Computed values

crystal	space group	case	theory	effective mass of electrons [mₑ]
C4H6N4O3Se2	P-1, #2	-1.6% equibiaxial strain in (100)	r²SCAN+D3(BJ)-ATM	3.54